DFT results

crystal; space group; functional; result
Nb4Ir5Zn; P4/mmm; r2SCAN meta-GGA; "volume-normalized absorption cross section of a small nanosphere in water (400–700 nm) 9.1 μm²/μm³; volume-normalized absorption cross section of a small nanosphere in water (700–1350 nm) 6.4 μm²/μm³"
cubic tungsten ruthenium boride (W2Ru6B); Fm-3m; r2SCAN meta-GGA; "unscreened Drude ħω_p 5.13 eV; negative of the ratio of the real to the imaginary part of the permittivity at 633 nm 0.03; percentage of solar radiation absorbed by an opaque slab 34 %; visible light transmittance of a 10 nm film 8 %; average interband contribution to Im(ε) in the 800–2500 nm range 44"
orthorhombic La3Pd2Sn3 intermetallic; Cmcm; r2SCAN meta-GGA; "elastic modulus c44 34.1 GPa; elastic modulus c55 40.1 GPa; elastic modulus c66 35.7 GPa"
NaZn3(H2AsO4)(AsO4)2; C2/c; r2SCAN meta-GGA; enthalpy of formation -1.5 eV/atom